DFT results

Crystal	Symmetry	Theory	Electron occupation of the 3p subshell per potassium atom	Occupied K 3p band centre relative to the VBM [eV]	Electron occupation of the 5p subshell per barium atom	Occupied Ba 5p band centre relative to the VBM [eV]	Electron occupation of the 3d subshell per iron atom	Occupied Fe 3d band centre relative to the VBM [eV]
KBaFeF₆	P312, trigonal	r²SCAN+U	6.0	-9.76	5.9	-9.23	5.5	-4.82